First-principles data

| Compound | Space group | Theory | Remark | ΔE_f [eV per atom] |
|---|---|---|---|---|
| Ta2Nb4CN5 | C2/m | HSE06 | doubtful: it includes the strain energy of another functional's geometry | -1.2 |